{"formula": "ordered GaP0.2As0.8", "sg": "Cm", "case": "point defect V_As (q = 0) (site 4 of 4), 30 atoms per supercell, pure elements as reference", "xc": "r2SCAN+D3(BJ)", "remark": "doubtful: it includes the strain energy of another functional's geometry", "defect formation energy [eV]": 3.90}
{"formula": "GeSiO4", "sg": "Cmmm", "case": "(010) surface, 6.1 Å film", "xc": "DFT-PBE", "ionization potential [eV]": 7.94}
{"formula": "niobium manganese phosphide (NbMnP)", "sg": "Pnma", "case": "(010) surface plane, d_slab = 3.6 Å", "xc": "DFT-r2SCAN", "remark": "doubtful: it includes the strain energy of another functional's geometry", "surface energy [J/m²]": 2.35}
{"formula": "scheelite-type SrMoO4", "sg": "I41/a", "case": "(001) surface, 9.1 Å film", "xc": "HSE06@PBE", "calculated smallest direct gap [eV]": 5.508}